| crystal | system | functional | remark | result |
|---|---|---|---|---|
| clean copper (100) surface | reaction Hf(NEtMe)4 → C12H31HfN4* + H* (by C-H scission; Hf(NEtMe)4 = tetrakis(ethylmethylamido)hafnium), 1.01 nm² cell, gas at 10 Pa | transition-state theory on rev-vdW-DF2//r2SCAN+rVV10 | this method missed its lab check on sticking probabilities; assumes that the H is carried off; crowded by its periodic images; with estimated vibrations | log10 of the net rate per site in s⁻¹ at 150 °C, for this reaction in the absence of competing ones 0.5; log10 of the net rate per site in s⁻¹ at 250 °C, for this reaction in the absence of competing ones -0.8; log10 of the net rate per site in s⁻¹ at 350 °C, for this reaction in the absence of competing ones -1.7; log10 of the net rate per site in s⁻¹ at 450 °C, for this reaction in the absence of competing ones -2.3 |
| amorphous Al2O3 with 7.2×10¹⁴ OH/cm² | reaction O-H* + WCl5 → O-WCl4* + HCl at a full inhibitor layer of bis(dimethylamino)dimethylsilane (bound by SiMe2(NMe2)2 + H* → SiC4H12N* + C2H7N; 1.8 per nm²), 1.11 nm² cell, gas at 10 Pa | transition-state theory on rev-vdW-DF2//r2SCAN+rVV10 | not checked against measurements; from a constrained structure, not a true saddle; one patch of a glass that a learned potential made; the slab has a lower form; the top may be a constrained point on the way into the layer; with estimated vibrations | log10 of the net rate per site in s⁻¹ at 250 °C, for this reaction in the absence of competing ones -0.2; log10 of the net rate per site in s⁻¹ at 400 °C, for this reaction in the absence of competing ones -0.4; log10 of the net rate per site in s⁻¹ at 550 °C, for this reaction in the absence of competing ones -0.4 |
| amorphous HfO2 with 6.7×10¹⁴ OH/cm² | reaction C4H4N* + H2O → pyrrole + OH* at a full inhibitor layer of pyrrole (bound by pyrrole + OH* → C4H4N* + H2O; 3.3 per nm²), 1.19 nm² cell, gas at 10 Pa | transition-state theory on r2SCAN+rVV10 | this method missed its lab check on layers' densities and losses; a higher saddle may lie on the way; one patch of a glass that a learned potential made; the loss may only thin the layer | log10 of the net rate per site in s⁻¹ at 150 °C, for this reaction in the absence of competing ones 4.4; log10 of the net rate per site in s⁻¹ at 250 °C, for this reaction in the absence of competing ones 4.0; log10 of the net rate per site in s⁻¹ at 350 °C, for this reaction in the absence of competing ones 3.4; log10 of the net rate per site in s⁻¹ at 450 °C, for this reaction in the absence of competing ones 3.0 |
| amorphous SiO2 with 4.1×10¹⁴ OH/cm² | reaction O-[C5H15N2Si]* + MoO2Cl2 → O-MoOCl2(O[C5H15N2Si])* at a full inhibitor layer of tris(dimethylamino)(methyl)silane (bound by SiMe(NMe2)3 + H* → SiC5H15N2* + C2H7N; 1.4 per nm²), less one molecule per cell,, 1.45 nm² cell, gas at 10 Pa | transition-state theory on r2SCAN+rVV10 | not checked against measurements; one patch of a glass that a learned potential made; the product can fall back, so it assumes a further step that takes 1 s; the slab has a lower form; with estimated vibrations | log10 of the net rate per site in s⁻¹ at 250 °C, for this reaction in the absence of competing ones -13.3; log10 of the net rate per site in s⁻¹ at 400 °C, for this reaction in the absence of competing ones -12.4; log10 of the net rate per site in s⁻¹ at 550 °C, for this reaction in the absence of competing ones -12.7 |
| clean tungsten (110) surface | reaction [C2H3O2]* + MoCp2H2 → H* + [C2H3O2]MoH(C5H5)2* (MoCp2H2 = bis(cyclopentadienyl)dihydridomolybdenum) at a full inhibitor layer of acetic acid (bound by AcOH → C2H3O2* + ½ H2; 7.4 per nm²), less one molecule per cell,, 1.48 nm² cell, gas at 10 Pa | transition-state theory on r2SCAN+rVV10 | not checked against measurements; from a constrained structure, not a true saddle; the final products' energy is unknown; with estimated vibrations | log10 of the net rate per site in s⁻¹ at 150 °C, for this reaction in the absence of competing ones -88.6; log10 of the net rate per site in s⁻¹ at 250 °C, for this reaction in the absence of competing ones -71.9; log10 of the net rate per site in s⁻¹ at 350 °C, for this reaction in the absence of competing ones -60.5 |
| bare Ru(0001) | reaction HfCp(NMe2)3 → C11H22HfN3* + H* (by C-H scission; HfCp(NMe2)3 = (cyclopentadienyl)tris(dimethylamido)hafnium) at a full inhibitor layer of HCOOH (bound by HCOOH → CHO2* + ½ H2; 7.6 per nm²), less one molecule per cell,, 1.57 nm² cell, gas at 10 Pa | transition-state theory on r2SCAN+rVV10 | not checked against measurements; a product has no bond to the surface, and might desorb; an unconfirmed saddle; assumes that the H is carried off; the inhibitors move aside, over an unknown barrier; with estimated vibrations | log10 of the net rate per site in s⁻¹ at 150 °C, for this reaction in the absence of competing ones -4.2; log10 of the net rate per site in s⁻¹ at 250 °C, for this reaction in the absence of competing ones -4.8; log10 of the net rate per site in s⁻¹ at 350 °C, for this reaction in the absence of competing ones -5.1 |
| a-Si3N4 slab terminated by NH2 (4.3 nm⁻²) and NH (4.3 nm⁻²) | reaction C6H4N3* + H2 → benzotriazole + H* at a full inhibitor layer of benzotriazole (bound by benzotriazole + NH2* → C6H4N3* + NH3; 3.4 per nm²), 1.16 nm² cell, gas at 10 Pa | transition-state theory on optB88-vdW//r2SCAN+rVV10 | r2SCAN+rVV10 missed its lab check on layers' densities and losses; its edge-sharing tetrahedra may be unusually reactive; one patch of a glass that a learned potential made; the loss may only thin the layer; the slab has a lower form | log10 of the net rate per site in s⁻¹ at 150 °C, for this reaction in the absence of competing ones -25.5; log10 of the net rate per site in s⁻¹ at 250 °C, for this reaction in the absence of competing ones -20.2; log10 of the net rate per site in s⁻¹ at 350 °C, for this reaction in the absence of competing ones -16.6; log10 of the net rate per site in s⁻¹ at 450 °C, for this reaction in the absence of competing ones -14.0 |
| TiN(111) with F adsorbed at full coverage in the would-be N positions of the next layer | reaction F* + H2 → H* + HF, 0.93 nm² cell, gas at 10 Pa | transition-state theory on r2SCAN+rVV10 | this method missed its lab check on barriers | log10 of the net rate per site in s⁻¹ at 150 °C, for this reaction in the absence of competing ones -18.8; log10 of the net rate per site in s⁻¹ at 250 °C, for this reaction in the absence of competing ones -14.8; log10 of the net rate per site in s⁻¹ at 350 °C, for this reaction in the absence of competing ones -12.0; log10 of the net rate per site in s⁻¹ at 450 °C, for this reaction in the absence of competing ones -10.0 |
| clean molybdenum (110) surface | reaction Hf(NMe2)4 → C8H23HfN4* + H* (by C-H scission; Hf(NMe2)4 = tetrakis(dimethylamido)hafnium) at a full inhibitor layer of (dimethylamino)trimethylsilane (bound by SiMe3(NMe2) → SiC5H14N* + ½ H2; 2.0 per nm²), 1.54 nm² cell, gas at 10 Pa | transition-state theory on optB88-vdW//r2SCAN+rVV10 | not checked against measurements; an unconfirmed saddle; assumes that the H is carried off; the inhibitors move aside, over an unknown barrier; with estimated vibrations | log10 of the net rate per site in s⁻¹ at 150 °C, for this reaction in the absence of competing ones -8.9; log10 of the net rate per site in s⁻¹ at 250 °C, for this reaction in the absence of competing ones -8.4; log10 of the net rate per site in s⁻¹ at 350 °C, for this reaction in the absence of competing ones -8.0 |